Calculations on the (010) facet of FeO6Ta2 (C2/m, monoclinic) (d_slab = 5.6 Å) with r2SCAN yield an average distance from each atom to its closest neighbor of 1.883 Å, an extent of the slab's atomic coordinates along the surface normal of 4.503 Å and a shortest interatomic distance d_min of 1.768 Å.
Calculations on a neutral Ga-site vacancy (4-fold site) in AlCa2Ga3Ir4 (P-4m2, tetragonal) (30 atoms per supercell, pure elements as reference) with vdW-DF3-opt1 (remark: doubtful: it includes the strain energy of another functional's geometry) yield a formation energy E_f of 2.24 eV.